Computed values

orthorhombic InGa₄P₃Sb₂ (Imm2), uniaxial strain ε = -0.8% along [001]; SevenNet-0 (machine-learned potential); energy relative to the unstrained cell 0.240 meV/atom; uniaxial stress, positive in tension -0.385 GPa
monoclinic C₄H₃N₃ (Pc), uniaxial strain ε = +1.5% along [001]; rVV10; energy relative to the unstrained cell 0.418 meV/atom; uniaxial stress, positive in tension 0.833 GPa